* MgY2Ag (space group Fm-3m, cubic): OFR2 density of states N(E) averaged over approximately EF ± 0.2 eV 1.054 states/eV per atom, ⟨vF⟩ 2.929 10⁵ m/s
* cesium lead trichloride (space group Pm-3m, cubic), at the lattice parameters of CsYbCl3: M06-SX theoretical lowest direct band-gap energy E_dir 2.164 eV
* ZnSc2InN (space group P4/mmm, tetragonal): MACE-MPA-0 (machine-learned potential) Voigt–Reuss–Hill shear modulus 57.57 GPa, E_VRH 142.3 GPa, elastic constant C11 186.6 GPa, elastic constant C12 61.86 GPa, elastic constant C13 66.00 GPa, elastic constant C33 93.95 GPa
* NbTi3Ge2 (space group I4mm, tetragonal): WC theoretical E_gap 0.0 eV